Calculated properties

Q: What does r2SCAN+U give for MgFeCrO4 (magnesium iron chromium oxide) [P4122]?
A: The vibrational free energy at 50 K is 75 meV/atom, the vibrational free energy at 100 K is 74 meV/atom, the vibrational free energy at 200 K is 69 meV/atom, the vibrational free energy at 298 K is 58 meV/atom, the vibrational free energy at 600 K is -13 meV/atom and the vibrational free energy at 1000 K is -160 meV/atom.

Task: estimate the r2SCAN result for GdVO4 (gadolinium vanadium oxide) [P4/nbm] (at 600 K).
Answer: lattice thermal conductivity 3.5 W/mK, lattice thermal conductivity without isotope scattering 3.6 W/mK, polycrystalline lattice thermal conductivity (100 nm grain size) 3.0 W/mK, lattice thermal diffusivity αL 1.1 mm²/s, isochoric heat capacity per unit volume 3.14 MJ/(m³ K) and heat-capacity-weighted phonon–phonon linewidth in per cent of frequency 4.7

Task: estimate the r2SCAN result for LaCoIn5 [P4/mmm].
Answer: vibrational free energy at 50 K 19 meV/atom, vibrational free energy at 100 K 13 meV/atom, vibrational free energy at 200 K -14 meV/atom, vibrational free energy at 298 K -54 meV/atom, vibrational free energy at 600 K -218 meV/atom and vibrational free energy at 1000 K -496 meV/atom

Q: What does r2SCAN give for itsiite (CaBa2Si4B2O14)?
A: The nearest-neighbour B–O distance is 1.47 Å, the nearest-neighbour Si–O distance is 1.59 Å, the nearest-neighbour Ca–O distance is 2.35 Å and the nearest-neighbour Ba–O distance is 2.72 Å.

Task: estimate the r2SCAN result for MgRuIrO6 (magnesium ruthenium iridium oxide) [P-31c].
Answer: vibrational free energy at 50 K 73 meV/atom, vibrational free energy at 100 K 72 meV/atom, vibrational free energy at 200 K 66 meV/atom, vibrational free energy at 298 K 53 meV/atom, vibrational free energy at 600 K -21 meV/atom and vibrational free energy at 1000 K -174 meV/atom

Q: What does HSE06 + spin-orbit coupling give for p-type conduction in Bi4In2S9 (bismuth indium sulfide) [P-3c1]?
A: The Seebeck coefficient (1e+18 cm⁻³ doping, 900 K) is 474 uV/K, the Seebeck coefficient (1e+19 cm⁻³ doping, 900 K) is 389 uV/K, the Seebeck coefficient (1e+20 cm⁻³ doping, 900 K) is 202 uV/K and the Seebeck coefficient (1e+21 cm⁻³ doping, 900 K) is 66 uV/K.

Q: What does r2SCAN give for Nd3MnAlS7 (neodymium manganese aluminum sulfide) [P63] (at 300 K)?
A: The lattice thermal conductivity is 1.9 W/mK, the lattice thermal conductivity without isotope scattering is 1.9 W/mK, the polycrystalline lattice thermal conductivity (100 nm grain size) is 1.3 W/mK, the lattice thermal diffusivity αL is 1.1 mm²/s, the isochoric heat capacity per unit volume is 1.70 MJ/(m³ K) and the heat-capacity-weighted phonon–phonon linewidth in per cent of frequency is 2.4.

Task: estimate the r2SCAN+U result for Ca2MgFeC4O12 [P-1].
Answer: nearest-neighbour C–O distance 1.28 Å, nearest-neighbour Mg–O distance 2.09 Å, nearest-neighbour Fe–O distance 2.12 Å and nearest-neighbour Ca–O distance 2.34 Å

Task: estimate the r2SCAN result for the Y-Cu-In compound YCuIn [P-62m].
Answer: dν/dP of the highest-wavenumber mode 4.7 cm-1/GPa, −d ln ω_max/d ln V 2.23, min. Grüneisen γ (modes ≥ 50 cm-1) 1.4 and K 83 GPa

Q: What does r2SCAN give for PbO2 (lead oxide) [Pnma]?
A: The nearest-neighbour Pb–O distance is 2.20 Å.

Q: What does HSE06 + spin-orbit coupling give for Cu2ZnSnS4 (copper zinc tin sulfide) [P-42m]?
A: The σ/τ (undoped, 600 K) is 0.00042 ×10¹⁸ per Ω m s and the σ/τ (undoped, 900 K) is 0.020 ×10¹⁸ per Ω m s.

Task: estimate the r2SCAN result for TiNiIr [P63/mmc].
Answer: a-axis plasma energy 4.0 eV and plasma energy along the c axis 4.6 eV

Task: estimate the r2SCAN result for BaB2S3O13 [Pnma] (at 300 K).
Answer: frequency at 50% cumulative lattice thermal conductivity for 100 nm grains 58 cm-1 and frequency at 90% cumulative lattice thermal conductivity for 100 nm grains 583 cm-1

Task: estimate the HSE06 + spin-orbit coupling result for p-type conduction in MgSnF4 (magnesium tin fluoride) [P-1].
Answer: Seebeck coefficient (1e+18 cm⁻³ doping, 600 K) 685 uV/K, Seebeck coefficient (1e+19 cm⁻³ doping, 600 K) 487 uV/K, Seebeck coefficient (1e+20 cm⁻³ doping, 600 K) 290 uV/K and Seebeck coefficient (1e+21 cm⁻³ doping, 600 K) 105 uV/K

Task: estimate the r2SCAN result for SnHfSrBaO6 [F-43m].
Answer: Kurtz–Perry effective second-harmonic generation coefficient dKP 0.04 pm/V, largest second-harmonic generation d coefficient for all-parallel polarisations 0.05 pm/V, real part of the refractive index 2.012 and Miller δ 0.001 pm/V

Q: What does r2SCAN+U and HSE06 give for CrTaO4 (chromium tantalum oxide) [I41md]?
A: The maximum thickness-shear-mode (TSM) coupling coefficient k² is 0.7 %, the highest transverse thin-film piezoelectric coefficient e31,f is 0.46 C/m² and the (e31,f²/ε)_max is 0.95 GPa.